Computed values

niobium germanide NbGe in P212121
functional: r2SCAN
(ρλ)_max (worst transport axis): 44.9 ×10⁻¹⁶ Ω m²

Y4CON2 in I4/mmm
functional: r2SCAN
K0: 155 GPa

intermetallic PaIrPd2 in P4/mmm
functional: r2SCAN
main component Vzz of the EFG tensor at Pd: -9.85 ×10²¹ V/m²
quadrupole asymmetry parameter for palladium: 0.05
absolute value of eQV_zz/h at the palladium nucleus: 157 MHz
maximum palladium nuclear quadrupole resonance (NQR) frequency: 47.1 MHz

LiCu2MnCl6 in C2/c
functional: r2SCAN+U
main component Vzz of the EFG tensor at Li: -0.05 ×10²¹ V/m²
quadrupole asymmetry parameter for lithium: 0.23
absolute value of eQV_zz/h at the lithium nucleus: 0.049 MHz
maximum lithium nuclear quadrupole resonance (NQR) frequency: 0.025 MHz
main component Vzz of the EFG tensor at Cu: -9.40 ×10²¹ V/m²
quadrupole asymmetry parameter for copper: 0.51